Calculated properties

Q: What does r2SCAN+SOC give for In$_{2}$AlF$_{6}$ in #12?
A: The near-Fermi-level density of states (DOS, window half-width ≈ 0.4 eV) is 0.052 states/eV per atom.

Q: What does r2SCAN+rVV10 give for Zn-site Sb (next to 1 Se and 3 Te) in ordered Mg$_{0.25}$Zn$_{0.75}$Se$_{0.5}$Te$_{0.5}$ in #156 (1 of 12 replaced) (remark: doubtful)?
A: The net magnetic moment of the simulation cell (spin only) is 0.333 μ_B and the highest spin magnetic moment among all atomic sites is 0.107 μ_B.

Q: What does HSE03 give for a (10-10)-oriented surface of Fe$_{7}$Co$_{2}$ in #164 (slab thickness = 10.3 Å) (remark: doubtful: it includes the strain energy of another functional's geometry)?
A: The surface energy per unit area is 2.40 J m⁻².

Q: What does DFT (PBEsol) give for a (001)-oriented surface of KCl$_{3}$ in #2 (slab thickness = 22.8 Å)?
A: The ionisation energy is 7.09 eV.

Q: What does r2SCAN meta-GGA give for a (100)-oriented surface of Ag$_{2}$In$_{3}$ in #12 (slab thickness = 9.0 Å)?
A: The surface energy per unit area is 0.39 J m⁻².

Q: What does HSE06 hybrid DFT give for LaRuGe$_{3}$ in #107?
A: The near-Fermi-level density of states (DOS, window half-width ≈ 0.4 eV) is 0.302 states/eV per atom.

Task: estimate the r2SCAN meta-GGA result for Ag-site Re in chalcopyrite AgAlS$_{2}$ (1 of 8 replaced).
Answer: a 5.703 Å, c lattice constant 10.29 Å, mean distance between the dopant and its 4 nearest neighbours 2.380 Å and relative change in mean atomic volume -1.460 %

Task: estimate the r2SCAN meta-GGA result for HfZrPt₂AlBi in I4̄.
Answer: density 11.67 g cm⁻³, average nearest-neighbor distance 2.670 Å, a 6.347 Å, c lattice constant 12.66 Å, average bond length from Zr to its 10 closest atoms 3.006 Å and average bond length from Hf to its 10 closest atoms 2.997 Å

Task: estimate the PET-OMat-S (machine-learned potential) result for a (110)-oriented surface of Co$_{4}$Ni in #87 (slab thickness = 7.7 Å).
Answer: surface energy per unit area 2.71 J m⁻²

Task: estimate the BEEF-vdW result for a (010)-oriented surface of ordered Mg$_{0.25}$Zn$_{0.75}$Se$_{0.25}$Te$_{0.75}$ in #8 (slab thickness = 10.7 Å).
Answer: electron affinity 3.82 eV

Q: What does SevenNet-0 (machine-learned potential) give for CaPd$_{2}$Sn in #194 (remark: without LO-TO splitting)?
A: The highest optical phonon frequency at Γ is 166 cm⁻¹.

Q: What does N12 give for V$_{5}$Re$_{6}$Si in #65?
A: The near-Fermi-level density of states (DOS, window half-width ≈ 0.4 eV) is 0.510 states/eV per atom.

Task: estimate the r2SCAN meta-GGA result for Cu-site Ag in infinite-layer SrCuO$_{2}$ (1 of 8 replaced).
Answer: a 3.949 Å, c lattice constant 3.431 Å, mean distance between the dopant and its 4 nearest neighbours 2.099 Å and relative change in mean atomic volume 1.683 %

Q: What does HSE06 hybrid DFT give for ordered In$_{2}$Al$_{1.5}$Ga$_{0.5}$NAs$_{3}$ in #8 (remark: doubtful: it includes the strain energy of another functional's geometry)?
A: The ΔE$_{f}$ is -0.37 eV per atom.

Q: What does MACE-MPA-0 (machine-learned potential) give for Ta substituting for Hf (site 2 of 2) in Hf2ZrTi3N6 in P3m1 (1 in 8)?
A: The energy of substitution is 1.21 eV.

Task: estimate the rSCAN result for IrRhP$_{4}$ in #7.
Answer: orientationally averaged effective hole mass (harmonic average) 0.337 m0